Simulation summary

MgZn4Te5 in I-4 by PET-OMAD-S (machine-learned potential) → mean atomic volume 29.0 Å³ per atom
Ag$_{2}$ZnSiSe$_{2}$S$_{2}$ in #5 by r2SCAN → electron effective mass m* 0.18 m_e
Sr$_{2}$HfAlO$_{6}$ in #225 by r2SCAN → isotropic Poisson ratio (VRH) 0.261, longitudinal acoustic velocity (polycrystalline average) 6.856 km/s, transverse acoustic velocity v$_{T}$ in polycrystalline form 3.899 km/s, Debye characteristic temperature from elastic data 559.1 K
Cu$_{2}$SnS$_{2}$Se in #44 by PET-MAD-S 1.6 (machine-learned potential) (remark: without LO-TO splitting) → highest-frequency Γ mode without LO–TO splitting 334 1/cm
AlVO4 in F-43m, at 3 GPa by GW (G0W0@PBE) → calculated minimum direct energy gap 6.905 eV
Hf2N2Se in P63/mmc by PBEsol → elastic stiffness coefficient c$_{13}$ 101.2 GPa, elastic stiffness coefficient c$_{33}$ 274.4 GPa, elastic stiffness coefficient c$_{44}$ 86.58 GPa, isotropic Poisson ratio (VRH) 0.302, longitudinal acoustic velocity (polycrystalline average) 5.134 km/s, transverse acoustic velocity v$_{T}$ in polycrystalline form 2.736 km/s
K2ZrTeO6 in Fm-3m by LDA+U → mean atomic volume 12.6 Å³ per atom
InBSb$_{2}$ in #115, +0.8% [001] uniaxial strain by HISS+SOC → N(E) within ~0.2 eV of E$_{F}$ 0.024 states/eV per atom
W5Mo4 in I4/mmm, at 5 GPa by MACE-MPA-0 (machine-learned potential) → lowest zone-centre optic mode frequency (negative when imaginary) 118.4 1/cm
Ga$_{3}$Al$_{2}$AsSb$_{4}$ in #44, +1.5% strain along [010], no Poisson relaxation by PET-OMat-S (machine-learned potential) (remark: without LO-TO splitting) → highest-frequency Γ mode without LO–TO splitting 326 1/cm
Cs$_{2}$NbOCl$_{5}$ in #107 by LDA (remark: doubtful: it includes the strain energy of another functional's geometry) → ΔE$_{f}$ -2.07 eV per atom
InAl4SbAs4 in R3m, +1% biaxial strain in the (11-20) plane by HSE06 → lowest zone-centre optic mode frequency (negative when imaginary) 40.63 1/cm